{"compound": "CaS3O10", "space_group": "P21/c, #14", "system": "V_Ca defect, in the growth limit that most favours this defect", "method": "r2SCAN with HSE06 band edges", "remark": "further charges may be stable", "formation energy at the VBM for charge state -1 [eV]": 3.82, "formation energy at the VBM for charge state -2 [eV]": 6.68}
{"compound": "Sr2P2S6", "space_group": "P21/c, #14", "system": "V_S defect, Wyck. 4e, frac. coords 0.36 0.5 0.26, defect's lowest-energy growth limit", "method": "r2SCAN with HSE06 band edges", "remark": "further charges may be stable", "formation energy at the VBM for charge state +2 [eV]": -0.50, "formation energy at the VBM for charge state +1 [eV]": -0.17, "formation energy at the VBM for charge state 0 [eV]": 0.63}